Compound, Space group, Case, Functional, Remark, Energy of cleavage [J/m^2]
P-AuBr, -, "2D form, 2L", PBE+D3(BJ), -, 0.31
trigonal HgSnSe3, P3m1, "2D form, 3L", PBE+D3(BJ), -, 0.43
monoclinic MoReS4, C2/m, "2D form, 1 layer thick", PBE+D3(BJ), -, 0.59
MoSeTe, P63mc, "sheet, 3 layers", PET-OMat-S+D3(BJ) (machine-learned potential), -, 0.62
rhombohedral BiSbTe3, R3m, "2D form, 1 layer thick", PBE+D3(BJ), -, 0.47
delta-GaSe, P63mc, "2D form, 2L", r2SCAN+D3(BJ), -, 0.26
Nb2CS2, R-3m, "sheet, 3 layers", rev-vdW-DF2, -, 0.42
monoclinic Mo3S5Se, Cm, "2D form, 1 layer thick", PBE+D3(BJ), -, 0.53
monoclinic ordered InSe0.75S0.25, Pm, "2D form, 2L", PBE+D3(BJ), -, 0.30
InGaSe2, R3m, "sheet, 3 layers", PBE+D3(BJ), -, 0.31
2H-WTe2, P63/mmc, "sheet, 3 layers", rev-vdW-DF2, -, 0.38
trigonal PtS2, P-3m1, "2D form, 1 layer thick", PET-OMAD-S+D3(BJ) (machine-learned potential), -, 0.91
trigonal Ge2Sb2S5, P-3m1, "2D form, 2L", r2SCAN+rVV10, -, 0.30
2H-WS2, P63/mmc, "2D form, 1 layer thick", DFT-LDA, -, 0.30
orthorhombic PdS2, Pbca, "2D form, 1 layer thick", rev-vdW-DF2, -, 0.42
rhombohedral CdSnS2, R3m, "2D form, 3L", PET-OMat-S+D3(BJ) (machine-learned potential), -, 0.33
monoclinic GeP, C2/m, "2D form, 2L", SevenNet-l3i5+D3(BJ) (machine-learned potential), -, 0.54
CoCl2, P-3m1, "sheet, 1 layer", rev-vdW-DF2, -, 0.24
InGaSeTe, R3m, "sheet, 1 layer", PBE+D3(BJ), -, 0.31
monoclinic Ga4TeSeS2, Cm, "2D form, 2L", MACE-MPA-0+D3(BJ) (machine-learned potential), -, 0.33
Cu2WS4, P-42m, "sheet, 4 layers", PBE+D3(BJ), -, 0.40
GeSb2S2Te2, R3m, "sheet, 2 layers", rev-vdW-DF2, -, 0.42
3R-TaS2, R3m, "sheet, 1 layer", rev-vdW-DF2, -, 0.39
Zn2NCl, P3m1, "sheet, 3 layers", PBE+D3(BJ), -, 0.39
monoclinic GaNbS2Se2, Pm, "2D form, 2L", PET-OMAD-S+D3(BJ) (machine-learned potential), -, 0.75
GeBiSbTe4, C2/m, "sheet, 2 layers", rev-vdW-DF2, doubtful, 0.30
monoclinic SnGeSb4Te8, Cm, "2D form, 1 layer thick", PBE+D3, -, 0.45
monoclinic ordered BiBr1.5I1.5, Cm, "2D form, 2L", PBE+D3(BJ), -, 0.19
TiS2, P-3m1, "sheet, 3 layers", DFT-LDA, -, 0.39
epsilon-InSe, -, "2D form, 2L", PBE+D3, -, 0.29
rhombohedral BiSbSe2Te, R3m, "2D form, 1 layer thick", r2SCAN+rVV10, -, 0.31
rhombohedral TiPS3, R-3, "2D form, 2L", optB86b-vdW, doubtful: it includes the strain energy of another functional's geometry, 0.38